the reaction Ru(C6H6)(tmm)* → Ru(tmm)* + C6H6* on Ru(0001) precovered with 10.1 H per nm², 1.59 nm² cell, tmm: trimethylenemethane | optB88-vdW//rev-vdW-DF2 (remark: the same calculation in rev-vdW-DF2 missed its lab check on clean surfaces' barriers; the search may have missed a lower arrangement of the layer; any barrier to entering the layer is left out; DFT didn't follow the whole path) | energy of the transition state relative to the gas-phase reactant -0.41 eV
splitting of surface-bound N$_2$H$_4$ into 2 surface-bound NH$_2$ fragments on the (110) face of molybdenum already carrying 2.7 N(CH$_3$)$_2$ per square nanometer, 1.12 nm² cell | r2SCAN+rVV10//rev-vdW-DF2 (remark: the same calculation in rev-vdW-DF2 missed its lab check on clean surfaces' barriers; any barrier to entering the layer is left out) | energy of the transition state relative to the gas-phase reactant -1.20 eV